Computed values

Compound  Symmetry  Functional  Remark  Net moment [μB/atom]
CoNi3Si8  Pm-3m  DFT (r2SCAN)  -  0.0
tetragonal Li-Ag compound LiAg3  I4/mmm  DFT (r2SCAN)  -  0.0
tetragonal Cu2BeSiS4  I-42m  hybrid DFT (HSE06)  -  0.0
triclinic Mn7As10O18Cl8  P-1  r2SCAN+U+rVV10  the magnetic order is undecided  0.1